Computed values

At the r²SCAN level, orthorhombic PbZrS3 (lead zirconium sulfide) (Pnma) (element: S) shows a mean screening shift of S 2p3/2 of 0.23 eV.
According to r2SCAN with independent particles and HSE06's gap, tetragonal Cd4P2Se (P42/nmc) (gap: HSE06, wavelength: 589, thickness: 500) has an electronic permittivity by independent particles of 10.27.
According to HSE, rhombohedral Rb4BeP2 (rubidium beryllium phosphide) (R-3m) has a calculated band gap of 1.68 eV.
At the r2SCAN, averaged at 300 K level, monoclinic Tl2SeO3 (Cc) shows a mean hole mass of 2.48 mₑ.
According to r²SCAN, orthorhombic intermetallic IrGa2 (Cmcm) has a formation energy of -0.50 eV/atom.
According to r²SCAN, KScTe2 (P3m1) has an electronic permittivity of 6.48.
At the r2SCAN+rVV10 level, orthorhombic SrSbS2I (P212121) shows a calculated band gap of 2.32 eV.
According to G₀W₀@r2SCAN, Ac2TiGe2O9 (I222) (start: r²SCAN) has a least direct gap by G0W0 from r2SCAN of 3.80 eV and an excess of the least direct gap over the band gap by G0W0 from r2SCAN of 0.00 eV.
According to r2SCAN's bands fitted to HSE06's (with spin-orbit coupling), CuAlSeS (I212121) (temperature: 300, bands: hse06, carriers: holes, doping: 19) has a band gap of the bands used, in HSE06 with spin-orbit coupling of 2.61 eV.
At the vdW-DF-cx level, Tl2Sn2Po3 (R-3m) shows a volume of 34.2 Å³/atom.
According to r2SCAN+rVV10, monoclinic Ba(N3)Cl (P21/m) has a volume of 18.9 Å³/atom.
At the r²SCAN level, orthorhombic KAlBr4 (potassium aluminum bromide) (Pnna) shows a formation energy of -1.59 eV/atom.